Within HSE06, rock-salt PbSe (Fm-3m) is found to have a calculated lowest direct band-gap energy E_dir of 0.810 eV. As measured, PbSe (Fm-3m) has a smallest direct gap of 0.29 eV (rocksalt, 300 K). Na₂LiF₃ (P3̄m1, no. 164) (under biaxial strain of +2% in the (0001) plane) was studied in PET-OMAD-S (machine-learned potential), where its average volume per atom equals 11.3 A^3/atom.